Relaxed structures from a DFT study of Ru on Al's site in AlN (P63mc)

They can include metastable forms, forms that only their symmetry keeps from distorting, and reference structures, such as a clean host or a free molecule. Many lattices were held, and may come from another functional. Learned potentials proposed many of the starting structures, and made any amorphous part.

A supercell with the defect (79 Al, 80 N and 1 Ru atoms, charge -1, net moment 4 μB), relaxed in HSE06:
160
Lattice="-12.4285 0 0 6.2142 -5.3817 9.9579 -1.5536 13.4542 0" pbc="T T T"
Al -12.437 1.817 0.006
Al -1.565 4.496 0
Al -9.316 7.162 0.002
Al -10.864 9.85 0.002
Al -9.311 12.553 0.004
Al -6.217 12.562 0.006
Al -3.125 12.554 0.003
Ru -12.451 12.567 0.068
N -7.759 -0.9 1.912
N -4.657 -0.894 1.906
N -1.552 -0.899 1.91
N -9.32 1.799 1.906
N -6.215 1.79 1.899
N -3.105 1.793 1.902
N 0.001 1.799 1.914
N -10.877 4.484 1.901
N -7.763 4.484 1.9
N -4.66 4.482 1.896
N -1.557 4.487 1.902
N -9.319 7.167 1.902
N -6.212 7.175 1.896
N -3.11 7.171 1.899
N -0.001 7.177 1.901
N -10.868 9.858 1.909
N -7.766 9.866 1.9
N -4.66 9.869 1.899
N -1.555 9.863 1.902
N -10.855 -0.905 2.196
Al -10.869 0.908 2.527
Al -7.773 0.893 2.492
Al -4.66 0.898 2.491
Al -1.547 0.894 2.493
Al -9.321 3.589 2.486
Al -6.213 3.583 2.483
Al -3.106 3.587 2.488
Al -0.002 3.591 2.493
Al -10.877 6.277 2.486
Al -7.764 6.277 2.486
Al -4.662 6.276 2.485
Al -1.554 6.281 2.487
Al -9.319 8.964 2.484
Al -6.212 8.97 2.483
Al -3.106 8.968 2.482
Al 0.001 8.976 2.491
Al -10.848 11.644 2.542
Al -7.762 11.662 2.491
Al -4.658 11.663 2.491
Al -1.556 11.651 2.523
N -9.29 -1.813 4.441
N -6.208 -1.791 4.389
N -3.11 -1.79 4.389
N -0.027 -1.81 4.431
N -7.769 0.898 4.396
N -4.66 0.897 4.392
N -1.553 0.898 4.397
N 1.553 0.93 4.433
N -9.322 3.593 4.385
N -6.212 3.582 4.378
N -3.105 3.587 4.387
N -0.004 3.596 4.396
N -7.765 6.277 4.383
N -4.661 6.275 4.382
N -1.554 6.279 4.385
N 1.55 6.278 4.384
N -9.32 8.965 4.38
N -6.213 8.97 4.382
N -3.107 8.965 4.379
N 0 8.97 4.395
Al 1.554 -0.898 4.939
Al -7.756 -0.896 4.997
Al -4.659 -0.899 4.983
Al -1.561 -0.897 4.993
Al -9.318 1.803 4.993
Al -6.214 1.793 4.98
Al -3.107 1.794 4.982
Al -0.004 1.804 4.994
Al -7.765 4.48 4.966
Al -4.662 4.48 4.972
Al -1.557 4.489 4.983
Al 1.554 4.487 4.981
Al -9.324 7.176 4.967
Al -6.212 7.176 4.977
Al -3.108 7.176 4.971
Al -0.001 7.175 4.98
Al -7.772 9.867 4.968
Al -4.656 9.868 4.968
Al -1.559 9.858 4.992
Al 1.559 9.854 4.995
N -6.229 -3.581 6.855
N -3.093 -3.581 6.854
N 0.001 -3.595 6.889
N 3.105 -3.595 6.891
N -7.763 -0.891 6.891
N -4.66 -0.9 6.884
N -1.557 -0.892 6.889
N 1.553 -0.897 6.866
N -6.212 1.79 6.88
N -3.108 1.792 6.881
N -0.006 1.801 6.891
N 3.111 1.797 6.889
N -7.765 4.468 6.852
N -4.662 4.472 6.86
N -1.558 4.487 6.884
N 1.555 4.487 6.882
N -9.334 7.183 6.852
N -6.214 7.176 6.871
N -3.101 7.181 6.86
N -0.002 7.174 6.877
Al -7.784 6.268 7.444
Al -6.215 8.989 7.448
Al -6.216 -1.799 7.478
Al -3.106 -1.799 7.477
Al 0.002 -1.794 7.458
Al 3.104 -1.793 7.458
Al -7.766 0.9 7.475
Al -4.661 0.894 7.472
Al -1.556 0.899 7.475
Al 1.553 0.894 7.458
Al -6.214 3.59 7.465
Al -3.112 3.588 7.476
Al -0.001 3.595 7.475
Al 3.112 3.591 7.476
Al -4.65 6.271 7.467
Al -1.559 6.284 7.476
Al 1.555 6.285 7.474
Al -3.112 8.966 7.469
Al -0.001 8.965 7.475
Al 3.111 8.966 7.469
N -4.675 -4.271 9.283
N -4.491 6.175 9.31
N 4.473 6.182 9.277
N -1.555 -4.482 9.369
N 1.551 -4.481 9.375
N 4.654 -4.479 9.371
N -6.237 -1.763 9.375
N -3.092 -1.768 9.374
N 0.002 -1.796 9.365
N 3.102 -1.791 9.366
N -4.662 0.896 9.372
N -1.546 0.896 9.373
N 1.548 0.889 9.364
N 4.655 0.904 9.373
N -6.217 3.583 9.365
N -3.093 3.555 9.373
N 0.001 3.591 9.372
N 3.091 3.564 9.373
N -1.531 6.283 9.373
N 1.525 6.286 9.371
Al -3.112 -3.574 9.956
Al -0.005 -3.589 9.954
Al 3.106 -3.585 9.955
Al -4.664 -0.902 9.955
Al -1.545 -0.893 9.956
Al 1.55 -0.9 9.952
Al -6.216 1.796 9.957
Al 0.003 1.797 9.952
Al 3.097 1.787 9.956
Al -1.557 4.488 9.954
Al 1.556 4.493 9.953
Al 4.647 4.48 9.953
